DFT results

As measured, MgTe (phase not stated) has a band gap of 3.49 eV. At the LAK level, NaCl-type MgTe shows a computed band gap of 0.92 eV. According to LDA, hexagonal BaSr (P-6m2) has a heat of formation of 0.01 eV atom⁻¹. At the PBEsol level, tetragonal Rb<sub>2</sub>HfCl<sub>4</sub>Br<sub>2</sub> (I4/mmm) shows a heat of formation of -1.96 eV atom⁻¹. According to r2SCAN+SOC, cubic W<sub>3</sub>Fe (Fm-3m) (remark: not the ground state) has an average DOS within approximately ±0.2 eV of the Fermi level of 0.582 states/eV per atom, a maximum local spin moment of 2.537 μ_B and a max. abs. orbital moment on a single atom of 0.175 μ_B.